DFT results

ordered Sc0.5Al0.5N in Cmmm was studied in HSE06, where its mean nearest-neighbour (NN) distance of scandium for a coordination number of 4 equals 2.083 Å.
Within r²SCAN, ordered CuScS1.5Te0.5 in C2 is found to have a mean nearest-neighbour (NN) distance of scandium for a coordination number of 4 of 2.566 Å.